First-principles data

DFT (PBE) run on CrB-type nickel monoboride finished: density of states within about 0.2 eV of the Fermi level = 0.304 states/eV per atom, mean Fermi velocity = 4.345 10⁵ m/s, Drude plasma energy (mean over directions) = 4.785 eV, resistivity times mean free path, ρλ (mean over directions) = 11.21 10⁻¹⁶ Ω m²
DFT (PBEsol) run on InAlP2 (P-4m2), +0.8% strain applied along the [110] axis finished: lattice constant a = 4.019 Å, lattice constant c = 5.649 Å, density = 3.709 g/cm³, mean distance to the nearest neighbour = 2.422 Å, shortest distance from P to its first shell of neighbours = 2.386 Å, longest distance from P to its first shell of neighbours = 2.530 Å
PET-OMat-S (machine-learned potential) run on CoTe (P63/mmc) finished: formation energy = -0.06 eV per atom [measured: formation enthalpy = -38 kJ/mol (298 K)]
DFT (PBEsol) run on BGaP2 (P-4m2) finished: formation energy = -0.21 eV per atom